Computed values

We ran PBE on 3C-CSi (under 10 GPa pressure) and found that its direction-averaged optical dielectric constant is 6.843, its static refractive index n(0) averaged over directions is 2.616 and its refractive index difference n_e − n_o is 0.000. In experiments on CSi (3C, F-43m) at ambient pressure, the electronic permittivity is 6.52 (300 K). In experiments on CSi (α (4H or 6H)) at ambient pressure, the size of the birefringence is 0.043 (single crystal, at 589 nm). In experiments on CSi (β, F-43m) at ambient pressure, the refractive index is 2.6525 (at 589 nm).